r²SCAN predicts that an ordered alloy with La substituting for 1 of 16 W atoms in W in #229 (W15La cell in Pm-3m, no net charge, uniaxial-stress tension in [100], other stress components zero) has a strain perpendicular to both the pulling direction and [010] at 15% axial extension of -4.2 %.